tetragonal MnFeNi (I4mm, no. 107); GGA-PBEsol (remark: doubtful); cell length a 2.433 angstrom; c lattice constant 10.60 angstrom; density ρ 8.974 g/cm³; mean NN distance 2.433 angstrom; shortest interatomic distance 2.433 angstrom
4H-Ge (P6_3/mmc, no. 194), (0001)-oriented surface, H-passivated thin film, t = 13.3 Å; GGA-PBE (remark: doubtful: the gap is so narrow that the bands may be crossed or inverted); theoretical minimum direct energy gap 0.130 eV